Calculated properties

We ran PBEsol on TaNb3 [Fm-3m, no. 225] and found that its density of states within about 0.2 eV of the Fermi level is 1.414 states/eV per atom and its mean Fermi velocity is 5.418 10⁵ m/s.
We ran PBE on Tl3AsSe3 [R3m, no. 160] (-1% biaxial strain in the (10-10) plane) (remark: doubtful) and found that its mean electronic relative permittivity is 10.60 and its long-wavelength refractive index (mean over directions) is 3.256. Measurements on unstrained Tl3AsSe3 (R3m) find a refractive index of 3.15 (single crystal, at 3390 nm, light polarisation listed as perpendicular, [100] acoustic wave).
When NbReS2Te2 [P-6m2, no. 187] (at 1 GPa) is calculated with PBE+D3(BJ), the lattice constant a is 3.356 Å, the lattice constant c is 12.69 Å, the density is 8.030 g/cm³, the mean distance to the nearest neighbour is 2.591 Å, the shortest distance from Re to its first shell of neighbours is 2.408 Å and the longest distance from Re to its first shell of neighbours is 2.408 Å.
When CsCaClI2 [P4/mmm] is calculated with MACE-MPA-0 (machine-learned potential) (remark: without LO-TO splitting), the top optical phonon is 230 cm⁻¹.
When CsCl-type MnAu is calculated with RPBE, the density of states within about 0.4 eV of the Fermi level is 0.570 states/eV per atom and the largest spin moment on one atom is 3.892 μB. In the lab, MnAu (phase not stated) shows an ordered moment of 4.6 μB (for Mn, neutron diffraction).
We ran r²SCAN+D3(BJ)-ATM on rutile HfO2 [P4_2/mnm, no. 136] and found that its elastic constant C33 is 491.6 GPa, its elastic constant C44 is 109.5 GPa and its Poisson's ratio (Hill average) is 0.296. In experiments on HfO2 (phase not stated), the Poisson's ratio is 0.2.
We ran PET-MAD-S 1.6 (machine-learned potential) on TaSiC2 [P3m1, no. 156] and found that its lowest optical phonon at the zone centre (negative if imaginary) is 86.17 cm⁻¹.
When Na4SrCS [P-6m2, no. 187] is calculated with PBE+D3(BJ), the density of states within about 0.2 eV of the Fermi level is 0.181 states/eV per atom.
When TiSnO4 [Pmn2_1, no. 31] is calculated with PBEsol, the volume is 11.3 Å³ per atom.
We ran MACE-MPA-0+D3(BJ) (machine-learned potential) on cuprite-type Ag2O (+1.6% biaxial strain in the (110) plane, other dimensions held) and found that its energy relative to the unstrained cell is 3.815 meV/atom and its mean in-plane stress, positive in tension is 2.046 GPa.
We ran PBE on Ga2AsBi [P3m1, no. 156] (+2% uniaxial strain along [1-100], other dimensions held) and found that its mean distance to the nearest neighbour is 2.594 Å, its shortest distance from Ga to its first shell of neighbours is 2.524 Å and its longest distance from Ga to its first shell of neighbours is 2.795 Å.
We ran LDA on InAl4GaN6 [P3m1, no. 156] (+3% biaxial strain in the (10-10) plane) and found that its hole mass (harmonic mean over directions) is 0.704 m_e, its energy relative to the unstrained cell is 23.07 meV/atom and its mean in-plane stress, positive in tension is 10.86 GPa.